Within r2SCAN+rVV10, Pb2ZnO2Cl2 (space group C2/m) (+3% biaxial strain in the (001) plane, other dimensions held) is found to have an energy relative to the unstrained structure of 13.79 meV per atom and a mean biaxial stress (tension positive) of 3.679 GPa. Within HSE06 hybrid DFT, monoclinic K<sub>2</sub>PbHfSe<sub>4</sub> (space group P2/m) is found to have a theoretical electronic band gap of 1.18 eV. Within HSE06+D3, monoclinic ordered Sn<sub>0.5</sub>Si<sub>0.5</sub>S<sub>0.5</sub>Se<sub>1.5</sub> (space group P2<sub>1</sub>/m) is found to have a theoretical smallest direct gap of 1.498 eV. Within SevenNet-l3i5 (machine-learned potential), tetragonal LaPtPdIn<sub>2</sub> (space group P4/nmm) (strained +1.5% in shear between [110] and [001]) is found to have an energy relative to the unstrained structure of 0.154 meV per atom and a shear component of the stress tensor of 0.147 GPa.